Calculated properties

reaction Ru(Me-amd)2(CO)2* → Ru(Me-amd)2(CO)* + CO* on Ru(0001) precovered with 13.2 Al per nm², 1.59 nm² cell, Me-amd: N,N'-dimethylacetamidinate
functional: optB88-vdW//rev-vdW-DF2
remark: the same calculation in rev-vdW-DF2 missed its lab check on clean surfaces' barriers; the surface itself rearranges; the search may have missed a lower arrangement of the layer; the clean surface was searched harder than the layer; it binds differently on the clean surface
transition-state destabilization relative to the clean surface, both energies referenced to the gas (positive = less stable): 3.90 eV